Calculated properties

We ran DFT-HSE06 on Mg₂CdZnSe₄ (I4̄2m) and found that its computed widest gap in the density of states around EF is 2.677 eV and its computed energy gap between occupied and unoccupied states is 2.677 eV.
When the (100) surface of SrMgSi (Pnma) (11.6 Å film) is calculated with DFT (LDA) (remark: doubtful: it includes the strain energy of another functional's geometry), the surface energy per unit area is 1.17 J m⁻².
When Ni₅AsTe₂ (I4/mmm) is calculated with rMS-RPBEl, the DOS within ~0.2 eV of EF is 0.679 states/eV per atom.
When the (110) MoAl surface (Fd3̄m) (t_film = 8.7 Å) is calculated with v2-sregTM, the E_vac − EF is 4.68 eV.
When GeGaBiS (P3m1) is calculated with HSE06+D3, the a-axis length is 3.962 angstrom, the cell parameter along the c axis is 8.046 angstrom, the density is 5.822 g/cm³, the nearest-neighbor distance averaged over all atoms is 2.487 angstrom and the average distance from S to its 3 nearest neighbors is 2.449 angstrom.
We ran EV93 on Fr2AgGaF6 (Fm-3m) and found that its computed widest gap in the density of states around EF is 3.362 eV and its computed energy gap between occupied and unoccupied states is 3.362 eV.
When the (101̄0) Hf₆VAs₂ surface (P6̄2m) (t_film = 6.4 Å) is calculated with DFT-r2SCAN, the computed band gap is 0.00 eV.
We ran DFT-PBEsol on a Te(Sb) center in BaMg₂Sb₂ (C2/c) (1-in-16 replacement) and found that its maximum local spin moment is 0.063 μ_B.
When the (110) Pb₃Sn₂SeTe₄ surface (I4/mmm) (t_film = 12.6 Å) is calculated with DFT-HSE06, the ionization potential is 4.38 eV.
We ran r2SCAN+SOC on CaPt2AlSi (P4/nmm) (remark: doubtful: it includes the strain energy of another functional's geometry) and found that its formation energy per atom is -1.07 eV per atom.
We ran DFT-HSE06 on CuAu-type NbIr and found that its DOS within ~0.4 eV of EF is 0.660 states/eV per atom.
When a 2D form of HgGaTeI (P3m1) (2 layers thick) is calculated with HSE06+D3, the computed Eg (direct) is 1.740 eV and the mh* (harmonic average over directions) is 3.204 m0.
When a Sn(Si) center in Cu₂HgSiSe₄ (Pmn2₁) (1-in-4 replacement) is calculated with DFT-r2SCAN, the a-axis length is 8.097 angstrom, the b-axis length is 6.879 angstrom, the cell parameter along the c axis is 6.635 angstrom, the doped-site bond distance d_avg, averaged over the 4 nearest neighbours is 2.560 angstrom and the per-atom volume change ΔV/V0 is 2.388 %.
We ran evGW0@r2SCAN on CaMnF6 (Fm-3m) and found that its computed widest gap in the density of states around EF is 7.767 eV and its computed energy gap between occupied and unoccupied states is 7.767 eV.
When Br substituting for S (site 1 of 5) in Cs2Ba3Cu2Sb2S10 (P-1) (1 in 20) is calculated with r2SCAN+D3(BJ) (remark: doubtful: it includes the strain energy of another functional's geometry), the substitutional energy is 0.19 eV.
We ran DFT-r2SCAN on Se substituting for S in Co2AgS4 (I41/amd) (1 in 16) and found that its substitutional energy is 0.28 eV.
We ran PBEsol+DMFT on layered LiNbO₂ and found that its maximum dynamically screened moment of a d shell in the paramagnetic state is 0.033 μ_B and its largest instantaneous d-shell moment m_inst is 1.511 μ_B.
When CuHg₂AlS₄ (I4̄) is calculated with DFT-PBEsol, the B0 is 73 GPa.
When a V(C)⁰ center in Zr₃C₂S (P6₃/mmc) (relative to the pure elements, supercell of 48 atoms) is calculated with DFT-r2SCAN, the E_form is 2.73 eV.
We ran DFT-HSE06 on a P(O) center (site 4 of 11) in Bi₄Ta₂O₁₁ (P1̄) (1-in-22 replacement) and found that its substitutional energy is 5.51 eV.
We ran DFT-HSE06 on a neutral Se vacancy (site 2 of 4) in Pb6SnSe4Te3 (Cm) (42-atom cell) and found that its computed energy gap between occupied and unoccupied states is 0.462 eV.
We ran DFT (LDA) on the (110) surface of Mg2Cr2O7 (C2/m) (9.9 Å film) (remark: doubtful: it includes the strain energy of another functional's geometry) and found that its surface energy per unit area is 0.92 J m⁻².
When a V(S)⁰ center (next to 3 Pb) in PbSnS₂ (P3m1) (36-atom host supercell) is calculated with DFT (LDA), the DOS within ~0.4 eV of EF is 0.154 states/eV per atom.
We ran DFT-r2SCAN on Ga₂SSe₂ (Cm) and found that its mean atomic volume is 24.3 Å³ per atom.